First-principles data

Within r2SCAN, KOsO2(OH)2 (P21) is found to have a largest atomic moment of 0.95 μB, a magnetisation of 0.00 T and a lead of parallel spins over the best other order of -147 meV per magnetic atom.